Calculations on ScFe3Ge2 (P63/mmc) with r2SCAN meta-GGA yield a net magnetic moment μ of 1.10 μB per atom. With r²SCAN+rVV10, we obtain for Cl8CsGaPu2 (P2/m, no. 10) a volume per atom of 28.9 Å3/atom. With r²SCAN+rVV10, we obtain for Cl4CsRb2Tl (P2/m, no. 10) a volume per atom of 35.9 Å3/atom. With r2SCAN meta-GGA, we obtain for B7CrNb3 (Cmcm, no. 63) a shear modulus of elasticity of 216 GPa, a modulus of elasticity of 517 GPa, a Poisson's ratio ν of 0.20, a ρ of 6.66 g/cm^3, a bulk modulus B of 284 GPa and an elastic anisotropy (universal index) of 0.02. Calculations on Ta2NbS6 (C2/m) with r²SCAN+rVV10 yield a principal component of the electric field gradient at the tantalum site of -14.2 ×10²¹ V/m², an electric field gradient asymmetry η at the tantalum nucleus of 0.09, a modulus of the tantalum nuclear quadrupole coupling e²Qq/h of 1090 MHz, a frequency of the uppermost Ta NQR line of 233 MHz, a principal component of the electric field gradient at the niobium site of -6.04 ×10²¹ V/m² and an electric field gradient asymmetry η at the niobium nucleus of 0.55. Calculations on K2P2Th (P-3m1, no. 164) with r²SCAN+rVV10 yield a volume per atom of 29.4 Å3/atom. With r2SCAN meta-GGA, we obtain for U2Co3BeSi4 (P-4m2) a magnitude of the spin contribution to the uranium magnetic moment in the presence of SOC of 1.46 Bohr magnetons. With r2SCAN meta-GGA, we obtain for Ir4SrZn8 (I4/mmm, no. 139) an intensity reflection coefficient at 450 nm of 37 %, an intensity reflection coefficient at 550 nm of 44 %, an intensity reflection coefficient at 633 nm of 53 % and an intensity reflection coefficient at 650 nm of 55 %. With r²SCAN+rVV10, we obtain for W3MoTe2Se2S4 (P3m1) an intensity reflection coefficient at 450 nm of 44 %, an intensity reflection coefficient at 550 nm of 41 %, an intensity reflection coefficient at 633 nm of 39 % and an intensity reflection coefficient at 650 nm of 39 %. Calculations on Ta3Mo (Cmmm) with r2SCAN meta-GGA yield a plasma energy of 6.92 eV, a √⟨v_F²⟩ of 5.80 ×10⁵ m/s, a ρλ of 6.28 ×10⁻¹⁶ Ω m², a minimum plasma frequency of 6.15 eV, a max. plasma freq. of 7.51 eV and a ρλ product along the best axis of 5.01 ×10⁻¹⁶ Ω m². Calculations on Ag2LaPd5 (I4/mmm, no. 139) with r2SCAN meta-GGA yield a plasma energy of 3.79 eV, a √⟨v_F²⟩ of 6.36 ×10⁵ m/s, a ρλ of 23.5 ×10⁻¹⁶ Ω m², a minimum plasma frequency of 3.69 eV, a max. plasma freq. of 3.98 eV and a ρλ product along the best axis of 22.2 ×10⁻¹⁶ Ω m². With r²SCAN+rVV10, we obtain for C12H10ClF3O3 (P-1, no. 2) an average QTAIM charge of C of 0.42 e, an average QTAIM charge of H of 0.07 e, an average QTAIM charge of O of -1.19 e, an average QTAIM charge of Cl of -0.18 e and an average QTAIM charge of F of -0.68 e.